Computed values

Q: What does r²SCAN give for Na2MgC4 (space group P42/nmc)?
A: The energy above competing phases is 158 meV/atom.

Task: estimate the r²SCAN result for Co2SbTe (space group P-6m2).
Answer: energy above competing phases 114 meV/atom and states at Fermi level 0.52 per eV per atom

Task: estimate the r²SCAN result for Hf3Ir2PdAl3 (space group P-62m).
Answer: energy above competing phases -14 meV/atom and states at Fermi level 0.49 per eV per atom

Q: What does r²SCAN give for AlV2S4 (space group I41md)?
A: The energy above competing phases is 1 meV/atom.

Task: estimate the r²SCAN result for LaTh2FeSb6 (space group C2).
Answer: energy above competing phases 46 meV/atom and states at Fermi level 0.27 per eV per atom

Q: What does r2SCAN+U give for Lu2Mn2O5 (space group Cmcm)?
A: The energy above competing phases is 78 meV/atom.

Q: What does r²SCAN give for RbMo3Se3 (space group P63/m)?
A: The energy above competing phases is -82 meV/atom and the cohesive energy is 4.45 eV/atom.

Task: estimate the GGA-PBE result for SrSiO3 (space group Cm).
Answer: energy above competing phases 39 meV/atom

Task: estimate the GGA-PBE result for NiSn (space group P63/mmc).
Answer: energy above competing phases -14 meV/atom

Q: What does r2SCAN+rVV10 give for Mg5ZnAs4 (space group P3m1)?
A: The energy above competing phases is 17 meV/atom.

Q: What does r²SCAN give for LiGaSi2O6 (space group Cc)?
A: The energy above competing phases is 70 meV/atom.

Task: estimate the r²SCAN result for Fe4Pt9Au3 (space group Pm-3m).
Answer: energy above competing phases 46 meV/atom and states at Fermi level 0.41 per eV per atom

Task: estimate the r2SCAN+U result for Cr2VO6 (space group Pna21).
Answer: energy above competing phases 29 meV/atom

Q: What does r²SCAN give for Y2Fe2Co9Ni6 (space group R-3m)?
A: The energy above competing phases is 32 meV/atom and the states at Fermi level is 0.78 per eV per atom.

Q: What does r2SCAN+D4 give for (SOCl2)2(Cl2) (space group C2/m)?
A: The energy above competing phases is 17 meV/atom.

Task: estimate the r2SCAN+D4 result for (C3NSCl3)2(Cl2) (space group P-1).
Answer: energy above competing phases 180 meV/atom